Simulation summary

compound, space group, system, functional, result
Mo₂V₂O₁₁, #166, -, r²SCAN, volume 14 Å^3/atom
CdSnBiSb, R3m, (0001) surface, r²SCAN+rVV10, γ_surf 0.3 J/m2
Ti₃GeO₈, #71, -, HSE06, calculated Eg 3.1 eV
Zr₂UN₃, #62, -, r²SCAN, elongation of the crystal's equilibrium form 1.08; flatness of the minimum-surface-energy crystal shape 1.03; surface area fraction of the dominant form on the equilibrium crystal shape 36 %; Wulff-averaged surface energy 1.506 J/m2; formation energy ΔEf for a 5 nm crystallite -1.625 eV per atom; Wulff crystal sphericity 0.84
Ga₃Ir₂Sr, #191, -, r²SCAN, Wulff-averaged surface energy 0.91 J/m2; flatness of the minimum-surface-energy crystal shape 1; elongation of the crystal's equilibrium form 1.1; Wulff crystal sphericity 0.94; formation energy ΔEf for a 5 nm crystallite -0.346 eV per atom
Zr₈O₂N(0001) surface, #164, -, r²SCAN, work function Φ 3.9 eV
PbPt₃P, #129, -, r²SCAN, net magnetization 0.0 Bohr magnetons per atom
zinc blende GaSb, #216, -, r²SCAN+rVV10, elongation of the crystal's equilibrium form 1; flatness of the minimum-surface-energy crystal shape 1; Wulff-averaged surface energy 0.715 J/m2; formation energy ΔEf for a 5 nm crystallite -0.047 eV per atom; Wulff crystal sphericity 0.95
Y5Pd2, C2/c, -, r²SCAN, E_form -0.5 eV per atom
Ni₃MgLaB, #191, -, r²SCAN+rVV10, incompressibility 112 GPa
delafossite ScAgO₂, -, -, "HSE06, of the electrons alone, at long wavelengths", birefringence Δn 0.086; index of refraction 2.188
L21 SnNi₂Mg(111) surface, -, non-spin-polarized, r²SCAN, γ_surf 1.4 J/m2
NiCu₂SiO₅, #12, -, r²SCAN+U, incompressibility 132 GPa
ordered Mg₀.₅Cd₀.₅GeP₂, #82, B-for-Ge substitution, "the study of a defect (r²SCAN, against HSE06's band edges)", "energy of formation of the defect with the Fermi energy at the gap centre, in the growth limit that favours it 1.29 eV; mid-gap defect formation energy minimised over sites and allowed chemical potentials 1.29 eV"
CrP₂O₇, #4, -, r²SCAN+U, shear modulus μ 46 GPa; elastic modulus 112 GPa
LaAl4, I4/mmm, -, r²SCAN+rVV10, net magnetization 0.0 Bohr magnetons per atom